Computed values

WMo6 (space group R-3, #148), -1% (0001) biaxial strain by DFT (PBEsol) → calculated energy gap 0.00 eV
HfPbSi2N4O2 (space group P1, #1) by LDA+U (remark: doubtful) → hole effective mass (harmonic mean over directions) 1.297 mₑ
Li2Sr (space group Fd-3m, #227) by DFT (PBEsol) → theoretical density 1.796 g cm⁻³, nearest-neighbor distance averaged over all atoms 3.398 angstrom, a-axis length 9.088 angstrom, average Sr-site bond length (16 nearest neighbors) 3.810 angstrom
Ga3AlN4 (space group Cm, #8) by DFT (PBEsol) → hole effective mass (harmonic mean over directions) 0.495 mₑ
NbBGe2 (space group R3m, #160) by DFT (PBEsol) → atomic volume 15.1 Å³/atom
Y3Ni13B2 (space group P6/mmm, #191) by DFT-LDA → near-Fermi-level density of states (DOS, window half-width ≈ 0.4 eV) 0.780 states/eV per atom, maximum site-projected spin moment 0.001 Bohr magnetons
Ta2S5 (space group Pmmn, #59) by HSE06@PBE → calculated energy gap 1.69 eV
Ba2RuNbO6 (space group P4/mmm, #123), +1% uniaxial strain parallel to [110] by WC → net spin moment 0.10 Bohr magnetons per atom
CrVS4 (space group P-6m2, #187), -0.75% (0001) biaxial strain by PBE+D3(BJ) → out-of-plane strain ε⊥ for the (0001) orientation 0.320 %
L10 AuAg (space group P4/mmm) by DFT (PBE) → theoretical density 14.21 g cm⁻³, nearest-neighbor distance averaged over all atoms 2.909 angstrom, a-axis length 2.909 angstrom, c-axis length 4.209 angstrom, average Ag-site bond length (12 nearest neighbors) 2.931 angstrom
K6TaNbSe16 (space group C2, #5), +2% biaxial (001) strain at constant perpendicular cell length by HSE06@PBE → calculated lowest direct band-gap energy E_dir 1.835 eV
SiGe7 (space group P-43m, #215) by DFT (PBEsol) → atomic volume 22.6 Å³/atom
HfZrO4 (space group I41/a), +1.5% uniaxial strain along [001] by optB88-vdW → electron effective mass 0.88 mₑ
VW2MoSi8 (space group P2/m), +1% biaxial strain in the (010) plane by DFT (PBE) → atomic volume 13.7 Å³/atom
In2GaAsSb2 (space group P3m1, #156), external pressure of 3 GPa by PET-OMat-S+D3(BJ) (machine-learned potential) → frequency of the lowest Γ-point optical mode (negative values denote imaginary frequencies) 25.16 cm^-1
WMoSeTe3 (space group P3m1, #156), -1.6% (0001) biaxial strain by rev-vdW-DF2 → strain energy per atom 6.806 meV per atom, average in-plane stress (σxx + σyy)/2 (tensile > 0) -2.831 GPa